Simulation summary

## bare W(100) slab, one impact of a neutral 8 eV He atom, incident along the normal, on a line that passes 0.70 Å from W at the top and 1.64 Å from W 1.5 Å below the top, slab at 0 K, depths below the host's highest atom, negative above it
r²SCAN molecular dynamics results
remark: one trajectory, not a mean
lattice kinetic energy of the slab at time 88.6 fs: 0.14 eV

## (2×1)-reconstructed silicon (100) surface with one chlorine atom bonded to each dimer atom, one impact of a neutral 25 eV Ar atom, incident along the normal, on a line that passes 1.91 Å from Si 1.2 Å below the top and 0.14 Å from Si 2.5 Å below the top, slab at 0 K, depths below the host's highest atom, negative above it
r²SCAN molecular dynamics results
remark: one trajectory, not a mean
lattice kinetic energy of the slab at time 37.3 fs: 0.35 eV
lattice kinetic energy of the slab at time 43.4 fs: 0.43 eV
lattice kinetic energy of the slab at time 57.3 fs: 5.86 eV
lattice kinetic energy of the slab at time 103.3 fs: 7.20 eV
lattice kinetic energy of the slab at time 269.2 fs: 6.09 eV
lattice kinetic energy of the slab at time 389.2 fs: 4.54 eV

## bare Pt(111) slab, one impact of a neutral 14.3 eV Xe atom, incident at 45° from the normal, on a line that passes 0.88 Å from Pt at the top and 1.29 Å from Pt at the top, slab at 0 K, depths below the host's highest atom, negative above it
r²SCAN molecular dynamics results
remark: one trajectory, not a mean
lattice kinetic energy of the slab at time 1.3 fs: 0.00 eV
lattice kinetic energy of the slab at time 16.5 fs: 0.00 eV
lattice kinetic energy of the slab at time 30.6 fs: 0.00 eV
lattice kinetic energy of the slab at time 44.8 fs: 0.00 eV
lattice kinetic energy of the slab at time 59.1 fs: 0.01 eV
lattice kinetic energy of the slab at time 73.9 fs: 0.14 eV